{"formula": "Cu2In", "sg": "Cmcm, No. 63", "experiment": "Cu2In (η, P63/mmc): formation enthalpy = -0.0829 eV/atom", "xc": "r²SCAN+SOC", "energy of formation [eV per atom]": 0.01}
{"formula": "Rb2AuF5", "sg": "P4/mmm, No. 123", "xc": "PBEsol+D3(BJ)", "remark": "doubtful: it includes the strain energy of another functional's geometry", "energy of formation [eV per atom]": -1.86}
{"formula": "TaW2N3", "sg": "R32, No. 155", "xc": "rSCAN", "remark": "doubtful: it includes the strain energy of another functional's geometry", "energy of formation [eV per atom]": -0.61}
{"formula": "Nb2PtPd", "sg": "I4/mmm, No. 139", "xc": "LDA", "energy of formation [eV per atom]": -0.53}
{"formula": "InAu2Sb", "sg": "Pmmm, No. 47", "xc": "r²SCAN", "energy of formation [eV per atom]": -0.13}
{"formula": "Mg4SiGeO8", "sg": "F-43m, No. 216", "xc": "SCAN", "energy of formation [eV per atom]": -2.87}
{"formula": "ScZn3GaO6", "sg": "R3m", "xc": "LDA", "energy of formation [eV per atom]": -2.35}
{"formula": "Cs2PtP2", "sg": "Cmcm, No. 63", "xc": "SCAN", "remark": "doubtful: it includes the strain energy of another functional's geometry", "energy of formation [eV per atom]": -0.69}
{"formula": "AgCdI3", "sg": "C2/m, No. 12", "xc": "PBEsol+D3(BJ)", "energy of formation [eV per atom]": -0.85}
{"formula": "Rh4IrPtCu6", "sg": "Cm", "xc": "r²SCAN+SOC", "energy of formation [eV per atom]": 0.06}
{"formula": "V5Si", "sg": "Cmmm, No. 65", "xc": "r²SCAN+SOC", "energy of formation [eV per atom]": -0.28}
{"formula": "NbS", "sg": "P-6m2, No. 187", "xc": "r²SCAN", "energy of formation [eV per atom]": -1.09}